Calculated properties

PBE predicts that HfNiGeSi (Pm) (+1.2% biaxial strain in the (001) plane) has a cell length a of 6.201 angstrom, a unit-cell edge length b of 3.104 angstrom, a cell parameter along the c axis of 6.661 angstrom, a D$_{calc}$ of 8.751 g/cm^3, an average nearest-neighbor distance ⟨d$_{NN}$⟩ of 2.473 angstrom and a shortest Si nearest-neighbour distance of 2.324 angstrom.
PBE gives Ta$_2$O$_5$ (tantalum oxide) (Cmmm) ([010] axis strained uniaxially by -2%) a cell length a of 3.914 angstrom, a unit-cell edge length b of 12.88 angstrom, a cell parameter along the c axis of 3.891 angstrom, a D$_{calc}$ of 7.477 g/cm^3, an average nearest-neighbor distance ⟨d$_{NN}$⟩ of 1.944 angstrom and a shortest O nearest-neighbour distance of 1.899 angstrom. As measured, unstrained Ta2O5 (α, tetragonal) has a density of 8.37 g/cm³.